First-principles data

r²SCAN gives VWRh2 (P4/mmm) (remark: metallic, and in good metals electrons carry most of the heat) a B/G ratio of 2.24, a longitudinal speed of sound of 5.91 km/s, a transverse sound velocity of 3.13 km/s, an average elastic wave velocity v_m of 3.50 km/s, a Debye temperature T_D of 432 K and a glass limit of κ_lat of 1.2 W/(m·K).

r²SCAN gives Ca2CuZn (Amm2) a mean atoms-in-molecules (AIM) charge on Ca of 1.30 e, a mean atoms-in-molecules (AIM) charge on Cu of -1.37 e and a mean atoms-in-molecules (AIM) charge on Zn of -1.23 e.